Within PET-OMat-S (machine-learned potential), Lu3YO (Pm-3m, cubic) (at 0.5 gigapascals) (remark: without LO-TO splitting) is found to have a highest optical phonon frequency at Γ of 234 cm^-1.